First-principles data

We ran DFT (LDA) on hexagonal CsCdP [P6₃/mmc, No. 194] and found that its ΔEf is -0.4 eV per atom.

When rhombohedral BaCaS₂ [R3̄m, No. 166] is calculated with DFT-r2SCAN, the atomic volume is 28 A^3/atom.

We ran PET-OMat-S (machine-learned potential) on CsK2TlCl4 [P2/m] and found that its atomic volume is 36 A^3/atom.

We ran r2SCAN+D3(BJ) on trigonal As₅P₃ [P3m1, No. 156] (+3% uniaxial strain along [11-20]) (remark: without LO-TO splitting) and found that its ω_max(Γ) is 396 cm⁻¹.

When rhombohedral Hg₄S₂SeTe [R3m, No. 160] is calculated with DFT-r2SCAN, the lowest zone-centre optic mode frequency (negative when imaginary) is 14.60 cm⁻¹.

When orthorhombic Rb₂Ag₂TiSe₄ [C222, No. 21] is calculated with DFT-PBEsol, the atomic volume is 28 A^3/atom.

We ran DFT-PBEsol on orthorhombic Hf₂SnGeO₈ [C222, No. 21] and found that its harmonic mean of the directional hole effective masses is 2.440 m0, its G_VRH is 51.27 GPa, its E_Hill is 140.4 GPa, its frequency of the highest optical mode at Γ in the computed cell is 815.5 cm⁻¹, its enthalpy of mixing ΔH_mix from the I4̄m2 end members HfSnO₄ and HfGeO₄ is 5.823 meV per atom and its isotropic Poisson ratio (VRH) is 0.369.

When monoclinic Zn₃STe₂ [Cc, No. 9] is calculated with optB86b-vdW (remark: doubtful: it includes the strain energy of another functional's geometry), the ΔEf is -0.5 eV per atom.

When TiSi3C4 [Cm] is calculated with PBEsol+DMFT, the largest long-lived d-shell local moment in the paramagnetic state is 0.024 μ_B and the largest instantaneous d-shell moment m_inst is 1.431 μ_B.

We ran PET-OMat-S+D3(BJ) (machine-learned potential) on CdZnGeS4 [I-4] and found that its lowest zone-centre optic mode frequency (negative when imaginary) is 74.54 cm⁻¹.

When Y2Se3 [C2/c] is calculated with DFT-HSE06, the calculated Eg^dir is 2.200 eV.

When orthorhombic LaYSe₃ [Pnma, No. 62] is calculated with mBEEF, the ΔEf is -2.2 eV per atom.

When orthorhombic Ag₂CdHfSe₂Te₂ [Fmm2, No. 42] is calculated with DFT-r2SCAN, the mass density is 6.226 g/cm³, the average nearest-neighbor distance ⟨dNN⟩ is 2.636 Å, the lattice parameter a is 8.769 Å, the b-axis length is 8.966 Å, the c is 12.48 Å and the Hf-site bond length averaged over the 4 nearest neighbours is 2.633 Å.

We ran PBEsol+DMFT on cubic LiRu₂Si [Fm3̄m, No. 225] and found that its largest long-lived d-shell local moment in the paramagnetic state is 0.180 μ_B, its largest instantaneous d-shell moment m_inst is 1.461 μ_B and its m*/m_band is 1.245.

When NbAu5 [Cmmm] is calculated with BLYP, the average DOS within approximately ±0.2 eV of the Fermi level is 0.886 states/eV per atom.

When trigonal SrAg₂Se₂ [P3̄m1, No. 164] is calculated with N12-SX, the calculated Eg is 1.4 eV.

We ran DFT-PBEsol on Ba2NiZn [R3m] and found that its average DOS within approximately ±0.2 eV of the Fermi level is 0.786 states/eV per atom, its mean Fermi speed is 3.090 10⁵ m/s, its G_VRH is 7.09 GPa, its E_Hill is 18.82 GPa, its c11 is 41.46 GPa and its c12 is 21.53 GPa.

When Hf3Al2B4 [R32] (-1.6% uniaxial strain along [1-100]) is calculated with DFT-HSE06, the atomic volume is 12 A^3/atom.

When tetragonal CaHfPt₂ [P4/mmm, No. 123] is calculated with mBEEF, the atomic volume is 20 A^3/atom.

We ran PBEsol+SOC on B2 MnPd [Pm-3m] (+5.4% shear strain between [110] and [001]) (remark: not the ground state) and found that its average DOS within approximately ±0.2 eV of the Fermi level is 0.582 states/eV per atom, its highest spin moment of any atom is 3.914 μ_B and its magnitude of the largest atomic orbital magnetic moment is 0.027 μ_B. As measured, unstrained MnPd (P4/mmm) has an ordered moment of 4.4 μB (for Mn, neutron diffraction).

When orthorhombic RePd₂PtO₆ [Cmmm, No. 65] is calculated with DFT-r2SCAN, the atomic volume is 11 A^3/atom.

When hexagonal Ta₄Nb₃ [P6/mmm, No. 191] (-2.4% biaxial strain in the (0001) plane) is calculated with DFT-PBEsol (remark: without LO-TO splitting), the ω_max(Γ) is 356 cm⁻¹.

We ran DFT-r2SCAN on tetragonal Sb₂Al₃P₅ [I4̄m2, No. 119] (at 3 GPa) and found that its average DOS within approximately ±0.2 eV of the Fermi level is 0.134 states/eV per atom.

When rock-salt CaTe [Fm3̄m, No. 225] (+1.5% biaxial strain in the (110) plane) is calculated with DFT-r2SCAN, the mass density is 4.183 g/cm³, the average nearest-neighbor distance ⟨dNN⟩ is 3.204 Å, the shortest Te–X distance (X in the first shell) is 3.204 Å, the longest Te bond length in the first coordination shell is 3.243 Å and the strain along the (110) plane normal is -0.924 %. Experimentally, unstrained CaTe (B1, Fm-3m) has a density of 4.33 g/cm³.